First-principles data

We ran r2SCAN on Sc2Mg2Ag3 in R-3m and found that its absorption of a small sphere in water (400 to 700 nm) is 22 μm²/μm³ and its absorption of a small sphere in water (700 to 1350 nm) is 5.8 μm²/μm³.

We ran r2SCAN on Cs2PbN2O6Cl2 in I41/amd, tetragonal and found that its electron density of states mass is 9.5 m_e, its effective density of conduction states at 300 K is 7.4e+20 per cm³, its distance to the next conduction band is 0.00 eV, its hole mass is 0.41 m_e, its hole density of states mass is 1.3 m_e and its effective density of valence states at 300 K is 3.5e+19 per cm³.

When Ag2TlAsO4 in I-42m, tetragonal is calculated with r2SCAN, the mean electron mass is 0.60 electron masses.

When Ga2AgPd7 in I4/mmm, tetragonal is calculated with r2SCAN, the states at the Fermi level is 0.39 per eV per atom.

We ran r2SCAN on Y2SCl4 in C2/c, monoclinic and found that its energy of formation is -2.57 eV per atom.

We ran r2SCAN on NaInSe2O8 in C2/m, monoclinic and found that its electron density of states mass is 0.53 m_e, its effective density of conduction states at 300 K is 9.6e+18 per cm³, its distance to the next conduction band is 1.78 eV, its hole mass is 2.9 m_e, its hole density of states mass is 3.9 m_e and its effective density of valence states at 300 K is 1.9e+20 per cm³.

We ran r2SCAN+rVV10 on RhYCa in I4mm, tetragonal and found that its mean Bader basin volume (Ca) is 16.8 Å³, its mean Bader basin volume (Y) is 26.1 Å³ and its mean Bader basin volume (Rh) is 34.2 Å³.

When SnRbCsTe2Se in C2/m, monoclinic is calculated with r2SCAN+rVV10, the mean Bader charge (Cs) is 0.80 e, the mean Bader charge (Rb) is 0.81 e, the mean Bader charge (Sn) is 0.94 e, the mean Bader charge (Te) is -0.78 e and the mean Bader charge (Se) is -1.00 e.

When Pu2YRb3O9 in P3m1, trigonal is calculated with r2SCAN, the magnetisation is 0.098 T.

When CrWNb2 in P4/mmm, tetragonal is calculated with r2SCAN, the permittivity at 633 nm (ε1) is 0.45 and the permittivity at 633 nm (ε2) is 23.

When In3La2Ge3 in Pmmm, orthorhombic is calculated with r2SCAN, the plasma frequency is 5.99 eV, the rms Fermi velocity is 8.30 ×10⁵ m/s, the resistivity times mean free path is 12.2 ×10⁻¹⁶ Ω m², the lowest plasma frequency is 5.93 eV, the highest plasma frequency is 6.11 eV and the resistivity times mean free path along best axis is 11.6 ×10⁻¹⁶ Ω m².

When PtSrGeO5 in C2/c, monoclinic is calculated with HSE06, the calculated least direct gap is 1.82 eV, the calculated band gap with spin-orbit coupling is 1.91 eV and the calculated least direct gap with spin-orbit coupling is 1.95 eV.

We ran r2SCAN on La3BiO4Se3 in Amm2 and found that its electron density of states mass is 0.90 m_e, its effective density of conduction states at 300 K is 2.2e+19 per cm³, its distance to the next conduction band is 0.17 eV, its hole mass is 1.0 m_e, its hole density of states mass is 1.6 m_e and its effective density of valence states at 300 K is 5e+19 per cm³.

When Sr3Hf2TiO9 in P-3m1 is calculated with r2SCAN, the bulk over shear modulus is 1.76, the longitudinal sound speed is 6.81 km/s, the transverse sound speed is 3.87 km/s, the mean sound speed is 4.30 km/s, the Debye temperature is 541 K and the minimum lattice thermal conductivity is 1.4 W/(m K).

When GaNi4Ge3 in Pmc21, orthorhombic is calculated with r2SCAN, the volume is 13.2 Å³ per atom.

When Sr8P5Cl in I-4, tetragonal is calculated with r2SCAN+SOC, the valence split off energy is 0.056 eV, the valence spin splitting is 0.00 meV and the conduction spin splitting is 0.00 meV.

When FeCdTlF6 in P-31c, trigonal is calculated with HSE06, the calculated band gap is 3.91 eV.

We ran r2SCAN on Ir3Zr2Mg2 in R-3m, rhombohedral and found that its absorption of a small sphere in water (400 to 700 nm) is 17 μm²/μm³ and its absorption of a small sphere in water (700 to 1350 nm) is 5.9 μm²/μm³.

We ran r2SCAN on HgK2RbF6 in P21/c, monoclinic and found that its mean spins with what they induce (Hg) is 1 μB.

When Cs2UCl6 in P-3m1 is calculated with r2SCAN+U, the nearest neighbours (U–Cl) is 2.63 Å and the nearest neighbours (Cs–Cl) is 3.72 Å.

We ran r2SCAN on Co2FeScC in P4/mmm, tetragonal and found that its colour CIELAB (L*) is 76, its colour CIELAB (a*) is 0.00, its colour CIELAB (b*) is 2 and its colour CIELAB (C*) is 2.

We ran r2SCAN on Hf2ZnAl5 in Pbam and found that its reflectance (450 nm) is 54 %, its reflectance (550 nm) is 50 %, its reflectance (633 nm) is 44 % and its reflectance (650 nm) is 43 %.

When AuAg2Y3 in P4/mmm, tetragonal is calculated with r2SCAN, the width of hyperbolic range is 0.00 eV and the mean interband ε2 from 800 to 2500 nm is 29.

When CuPtZr2 in P21/m, monoclinic is calculated with r2SCAN, the elastic constant (C44) is 77.6 GPa, the elastic constant (C55) is 28.6 GPa, the elastic constant (C66) is 83.6 GPa, the elastic constant (C15) is 37.2 GPa, the elastic constant (C25) is -10.5 GPa and the elastic constant (C35) is -8.2 GPa.